DFT results

Formula, Symmetry, Case, Functional, Result
Sr6CaHf(BO3)6, "R-3, rhombohedral", absolute temperature 300 K, DFT-r2SCAN, 50% thermal conductivity accumulation frequency 47 cm-1; 90% thermal conductivity accumulation frequency 189 cm-1
ordered Mg0.25Zn0.75Se, "I-42m, tetragonal", -, DFT-r2SCAN, elastic stiffness C11 81.9 GPa; elastic stiffness C12 50.4 GPa; elastic stiffness C13 50.5 GPa; elastic stiffness C33 81.9 GPa; elastic stiffness C44 35.6 GPa; elastic stiffness C66 35.6 GPa
Ni2CoTeO6, "R3, rhombohedral", -, r²SCAN+U, vibrational free energy at 50 K 69 meV per atom; vibrational free energy at 100 K 68 meV per atom; vibrational free energy at 200 K 60 meV per atom; vibrational free energy at 298 K 46 meV per atom; vibrational free energy at 600 K -34 meV per atom; vibrational free energy at 1000 K -195 meV per atom
ZnIn4P4S, R3m, -, r²SCAN and r²SCAN+rVV10, maximum Pockels coefficient r_max 3.14 pm/V; maximum electro-optic figure of merit n³r 78.5 pm/V; maximum n³r/ε with ε along the applied field 6.80 pm/V
GdOCl, "P4/nmm, tetragonal", -, DFT-r2SCAN, Gd-projected ⟨ω_ph⟩ 131 cm-1; O-projected ⟨ω_ph⟩ 426 cm-1; Cl-projected ⟨ω_ph⟩ 164 cm-1
NbTe4, "P4/mcc, tetragonal", conduction electrons, HSE06 + spin-orbit coupling, S at carrier concentration 1e+18 cm⁻³ and T = 900 K -15 μV K⁻¹; S at carrier concentration 1e+19 cm⁻³ and T = 900 K -15 μV K⁻¹; S at carrier concentration 1e+20 cm⁻³ and T = 900 K -14 μV K⁻¹; S at carrier concentration 1e+21 cm⁻³ and T = 900 K -7 μV K⁻¹
NaV(SO4)2, C2/m, -, r²SCAN+U, energy above the convex hull 0.0 meV per atom; theoretical density 2.99 g/cm3
chalcopyrite CdSiP2, -, -, DFT-r2SCAN, Cd-projected ⟨ω_ph⟩ 101 cm-1; Si-projected ⟨ω_ph⟩ 350 cm-1; P-projected ⟨ω_ph⟩ 303 cm-1